Calculated properties

Compound  Case  Functional  Remark  Result
amorphous In-Ga-Zn oxide (In:Ga:Zn = 1:3:6)  Zn atom (bonded to 4 O; to 5 O without the defect; 3.15 Å from the defect) at interstitial H (charge -1; as a hydroxyl; nearest metals Zn at 2.4 Å, Ga at 2.4 Å, Ga at 2.6 Å, Ga at 2.8 Å and Zn at 3.1 Å)  LAK on r²SCAN geometries  such values missed their lab check; a learned potential made the glass; metals trap two of the electrons, and in HSE06 such forms are almost never as stable as charge +1  QCC C_Q for Zn-67 -18.9 MHz
AlN  Ti-Zn pair (Ti_Al–Zn_Al), charge +1, spin 1/2, about Cs symmetry, nucleus: Ti with 4 N at 1.89 to 1.93 Å, part of the defect, 4.95 Å from the atom with the most spin  HSE06  transition-metal guests' couplings missed their lab check  ⁴⁷Ti hyperfine matrix eigenvalue with the smallest absolute value -1.83 MHz; principal value of A(⁴⁷Ti) with the second-largest magnitude -1.96 MHz; principal value of A(⁴⁷Ti) with the largest magnitude -2.50 MHz; core-polarization (CP) term of the ⁴⁷Ti contact hyperfine interaction 0.05 MHz
the aqueous cleavage of the Si-N bond of SiF3-NH2 (a cluster model of silicon nitride) by H3PO4  3 further explicit waters, etchant at 1 mol/L, associative path  PBE0-D3(BJ)/SMD//B3LYP-D4  this method missed its lab check  ΔG(INT1, adduct) at 25 °C relative to separated reactants 11.9 kJ/mol
H-transfer step from adsorbed H2O2 to the Ni(111) surface, H2O2* → OOH* + H*  -  RPBE//rev-vdW-DF2  only an estimate, as no saddle converged; a reactant or product has no intact minimum; further bonds break past the saddle  activation energy (Ea) relative to the adsorbed reactant state 0.72 eV; transition-state level on the energy profile, with the gas-phase reactant as zero 0.68 eV